DFT results

* chalcopyrite ZnGeP2 (I-42d): HSE06 + SOC a-axis Seebeck coefficient α_a (undoped, T = 900 K) 42 μV K⁻¹